First-principles data

When a 2-atom Ru cluster on Ru(0001), with a full layer of H in fcc hollows (putative global minimum, including any reaction with the surface) is calculated with r2SCAN+rVV10 (remark: it reacts with the surface, and a lower structure may well be missing), the closest Ru···Ru contact within the cluster is 2.40 Å, the shortest distance to a surface H atom is 1.59 Å, the Bader net charge on the supported cluster (positive = electron-deficient) is 0.60 e, the cluster net spin magnetic moment from Hirshfeld analysis is 0.0 μB and the energy to detach the cluster from the support with its shape held frozen (positive if bound) is 6.70 eV.
When ruthenium cluster (n = 4) on a graphene support (lowest in energy among the flat-lying isomers) is calculated with r2SCAN+rVV10, the closest Ru···Ru contact within the cluster is 2.25 Å, the shortest distance to a surface C atom is 2.17 Å, the Bader net charge on the supported cluster (positive = electron-deficient) is 0.80 e, the cluster net spin magnetic moment from Hirshfeld analysis is 0.0 μB and the energy to detach the cluster from the support with its shape held frozen (positive if bound) is 1.70 eV.
When Ru_2 on TiN(111) whose next N layer is fully replaced by NH (lowest in energy among the flat-lying isomers) is calculated with r2SCAN+rVV10 (remark: an idealized termination), the closest Ru···Ru contact within the cluster is 2.30 Å, the shortest distance to a surface N atom is 2.02 Å, the Bader net charge on the supported cluster (positive = electron-deficient) is 0.78 e, the cluster net spin magnetic moment from Hirshfeld analysis is 2.4 μB and the energy to detach the cluster from the support with its shape held frozen (positive if bound) is 2.33 eV.
We ran PBEsol on Ru3 cluster adsorbed on clean RuAl(110) (lowest in energy among the heaped or upright isomers) and found that its closest Ru···Ru contact within the cluster is 2.27 Å, its shortest distance to a surface Al atom is 2.41 Å, its Bader net charge on the supported cluster (positive = electron-deficient) is -0.68 e, its cluster net spin magnetic moment from Hirshfeld analysis is 1.1 μB and its energy to detach the cluster from the support with its shape held frozen (positive if bound) is 8.85 eV.
We ran PBEsol on Ti(0001)-supported Ru3 cluster (lowest in energy among the flat-lying isomers) (remark: includes a change of the slab's own moment; the program warned about an electronic state; the slab's magnetism may be an artefact) and found that its closest Ru···Ru contact within the cluster is 2.93 Å, its shortest distance to a surface Ti atom is 2.29 Å, its cluster net spin magnetic moment from Hirshfeld analysis is 0.0 μB and its energy to detach the cluster from the support with its shape held frozen (positive if bound) is 19.75 eV.
When W(110)-supported Ru3 cluster (lowest in energy among the heaped or upright isomers) is calculated with r2SCAN+rVV10, the closest Ru···Ru contact within the cluster is 2.38 Å, the shortest distance to a surface W atom is 2.44 Å, the Bader net charge on the supported cluster (positive = electron-deficient) is -0.99 e, the cluster net spin magnetic moment from Hirshfeld analysis is 2.8 μB and the energy to detach the cluster from the support with its shape held frozen (positive if bound) is 10.11 eV.